First-principles data

With DFT (PBEsol), we obtain for intermetallic RhPt8Pd2 (C2/m) a density of states N(E) averaged over approximately EF ± 0.4 eV of 1.542 states/eV per atom, an isotropic shear modulus μ (Hill approximation) of 77.49 GPa, an E_VRH of 212.4 GPa, a Poisson's ratio from the Hill-averaged bulk and shear moduli of 0.371, a polycrystalline P-wave velocity of 4.438 km s⁻¹ and a polycrystalline shear wave velocity of 2.011 km s⁻¹.

Calculations on titanium vanadium molybdenum nitride (TiV2MoN4) (P3m1) with mBEEF yield a density of states N(E) averaged over approximately EF ± 0.4 eV of 0.405 states/eV per atom.

With DFT-LDA, we obtain for barium titanium ruthenium oxide (Ba2TiRuO6) (P4/mmm) a density of states N(E) averaged over approximately EF ± 0.4 eV of 0.378 states/eV per atom and a highest spin moment of any atom of 0.003 μ_B.

With DFT (PBEsol), we obtain for neutral interstitial B (B_i) in pašavaite (Pd3Pb2Te2) (28 atoms/cell) a density of states N(E) averaged over approximately EF ± 0.4 eV of 0.353 states/eV per atom.

With rMS-RPBEl, we obtain for CaMg2Au2 (P4/mmm) a density of states N(E) averaged over approximately EF ± 0.4 eV of 0.440 states/eV per atom.

Calculations on Zn substituting for Au (site 3 of 4) in Au4Ga3Sb3 (P3m1) (1 in 12) with HISS yield a density of states N(E) averaged over approximately EF ± 0.4 eV of 0.285 states/eV per atom.

Calculations on a Mn atom occupying a Mo lattice site (MnMo) (next to 8 Mo) in intermetallic NbMo3 (Fm-3m) (4.17% Mn-doped) with DFT (PBEsol) yield a density of states N(E) averaged over approximately EF ± 0.4 eV of 0.554 states/eV per atom.

With r2SCAN+rVV10, we obtain for a neutral Ni monovacancy (VNi) in nickel antimonide (Ni3Sb) (Pm-3n) (32 atoms/cell) (remark: doubtful: the average over energy may be far from the value at the Fermi level itself, and can even change the other way) a density of states N(E) averaged over approximately EF ± 0.4 eV of 1.044 states/eV per atom.